Calculated properties

* B_Si–H complex near the Si(001)/SiO2 interface, Si side of interface 1, d = 7.8 Å: r2SCAN (remark: one site in one model; not checked against measurements) binding energy Eb (> 0 if bound) with respect to the H interstitial 7.1 Å deep in Si, for EF at the Si VBM 0.91 eV, energy released on capture of an interstitial H atom from 7.1 Å inside the Si with the Fermi level midway between the VBM and CBM of Si 0.91 eV, binding energy with respect to the hydrogen interstitial 7.1 Å deep in the silicon (positive when bound) for a Fermi level at the silicon conduction band edge 0.54 eV